Simulation summary

formula, space group, method, result
rubidium hydrosulfide, "R3m, #160", r²SCAN+rVV10, electron density-of-states effective mass 0.38 m_e; CB effective density of states at room temperature 5.9e+18 per cm³; CB1–CB2 separation 2.12 eV; hole eff. mass 1.9 m_e; valence-band density-of-states effective mass 2.9 m_e; effective density of states at the valence band edge at room temperature 1.2e+20 per cm³
NaPuVCl6, "P-31c, #163", r²SCAN+U+rVV10, electron density-of-states effective mass 17 m_e; CB effective density of states at room temperature 1.7e+21 per cm³; separation between the lowest conduction band and the next one of the same spin 0.02 eV; energy of the opposite-spin conduction band minimum above the CBM 0.09 eV; valence-band density-of-states effective mass 14 m_e; effective density of states at the valence band edge at room temperature 1.3e+21 per cm³
Ba3Nb2S9, "P2_1/c, #14", r²SCAN+rVV10, electron density-of-states effective mass 2.2 m_e; CB effective density of states at room temperature 8.4e+19 per cm³; CB1–CB2 separation 0.00 eV; hole eff. mass 2.2 m_e; valence-band density-of-states effective mass 3.0 m_e; effective density of states at the valence band edge at room temperature 1.3e+20 per cm³
C2H8CaN8O6, "C2/c, #15", r²SCAN+rVV10, electron density-of-states effective mass 16 m_e; CB effective density of states at room temperature 1.6e+21 per cm³; CB1–CB2 separation 0.00 eV; hole eff. mass 9.6 m_e; valence-band density-of-states effective mass 6.5 m_e; effective density of states at the valence band edge at room temperature 4.2e+20 per cm³
C18H18ClFeN, "P-1, #2", r²SCAN+rVV10, electron density-of-states effective mass 11 m_e; CB effective density of states at room temperature 9.3e+20 per cm³; CB1–CB2 separation 0.05 eV; valence-band density-of-states effective mass 26 m_e; effective density of states at the valence band edge at room temperature 3.4e+21 per cm³; energy offset between the first and second valence bands 0.00 eV
NaBiCr2O8, "I-4m2, #119", DFT (r2SCAN), electron density-of-states effective mass 3.1 m_e; CB effective density of states at room temperature 1.4e+20 per cm³; CB1–CB2 separation 0.41 eV; hole eff. mass 5.4 m_e; valence-band density-of-states effective mass 6.8 m_e; effective density of states at the valence band edge at room temperature 4.4e+20 per cm³
Ba2CaCuMn2F14, "C2/c, #15", r²SCAN+U, electron density-of-states effective mass 13 m_e; CB effective density of states at room temperature 1.2e+21 per cm³; separation between the lowest conduction band and the next one of the same spin 0.00 eV; energy of the opposite-spin conduction band minimum above the CBM 2.01 eV; hole eff. mass 17 m_e; valence-band density-of-states effective mass 11 m_e
Li6NBrCl2, "C2/m, #12", DFT (r2SCAN), electron density-of-states effective mass 0.44 m_e; CB effective density of states at room temperature 7.3e+18 per cm³; CB1–CB2 separation 0.38 eV; hole eff. mass 6.0 m_e; valence-band density-of-states effective mass 14 m_e; effective density of states at the valence band edge at room temperature 1.3e+21 per cm³
Sc2Mo3O12, Pbcn, DFT (r2SCAN), electron density-of-states effective mass 3.0 m_e; CB effective density of states at room temperature 1.3e+20 per cm³; CB1–CB2 separation 0.00 eV; hole eff. mass 7.2 m_e; valence-band density-of-states effective mass 6.6 m_e; effective density of states at the valence band edge at room temperature 4.3e+20 per cm³
K3SrMg2Cl9, "P-3m1, #164", r²SCAN+rVV10, electron density-of-states effective mass 0.45 m_e; CB effective density of states at room temperature 7.7e+18 per cm³; CB1–CB2 separation 0.81 eV; hole eff. mass 2.3 m_e; valence-band density-of-states effective mass 8.3 m_e; effective density of states at the valence band edge at room temperature 6e+20 per cm³
Sr2ZnO2Br2, "I4/mmm, #139", r²SCAN+rVV10, electron density-of-states effective mass 0.40 m_e; CB effective density of states at room temperature 6.2e+18 per cm³; CB1–CB2 separation 1.09 eV; hole eff. mass 0.74 m_e; valence-band density-of-states effective mass 1.9 m_e; effective density of states at the valence band edge at room temperature 6.4e+19 per cm³
TlPaF6, "R-3m, #166", DFT (r2SCAN), electron density-of-states effective mass 37 m_e; CB effective density of states at room temperature 5.7e+21 per cm³; CB1–CB2 separation 0.53 eV; hole eff. mass 0.98 m_e; valence-band density-of-states effective mass 1.0 m_e; effective density of states at the valence band edge at room temperature 2.5e+19 per cm³
Cs2RbNpF8, "I-4m2, #119", DFT (r2SCAN), electron density-of-states effective mass 20 m_e; CB effective density of states at room temperature 2.3e+21 per cm³; separation between the lowest conduction band and the next one of the same spin 0.34 eV; energy of the opposite-spin conduction band minimum above the CBM 1.32 eV; valence-band density-of-states effective mass 24 m_e; effective density of states at the valence band edge at room temperature 3e+21 per cm³
K2PuCl4F2, C2/m, r²SCAN+rVV10, electron density-of-states effective mass 16 m_e; CB effective density of states at room temperature 1.6e+21 per cm³; separation between the lowest conduction band and the next one of the same spin 0.08 eV; energy of the opposite-spin conduction band minimum above the CBM 1.21 eV; hole eff. mass 6.5 m_e; valence-band density-of-states effective mass 6.6 m_e
AgIrF6, I-4m2, DFT (r2SCAN), electron density-of-states effective mass 16 m_e; CB effective density of states at room temperature 1.7e+21 per cm³; separation between the lowest conduction band and the next one of the same spin 0.00 eV; hole eff. mass 4.9 m_e; valence-band density-of-states effective mass 5.7 m_e; effective density of states at the valence band edge at room temperature 3.4e+20 per cm³
Y3TiO5(OH)3, P21/m, DFT (r2SCAN), electron density-of-states effective mass 7.3 m_e; CB effective density of states at room temperature 4.9e+20 per cm³; CB1–CB2 separation 0.00 eV; hole eff. mass 2.6 m_e; valence-band density-of-states effective mass 6.5 m_e; effective density of states at the valence band edge at room temperature 4.1e+20 per cm³